Simulation summary

Crystal & System & Theory & Remark & Lattice constant a [Å] \\
\hline
zinc blende GaN with Zn on 4.17% of the cation sites and O on 4.17% of the anion sites & stress-free, one quasi-random Ga46Zn2N46O2 cell & r²SCAN & not checked against measurements & 4.503 \\